DFT results

RPBE run on grain-boundary diffusion of Ge along the Σ11 (113)[1-10] symmetric tilt boundary of fcc Cu (remark: the same calculation in r2SCAN missed its lab check) finished: energy of the substitutional Ge above the most stable state of Ge there = 0.00 eV, energy of the pair of substitutional Ge and a vacancy on Cu sites above the most stable state of Ge there = 0.69 eV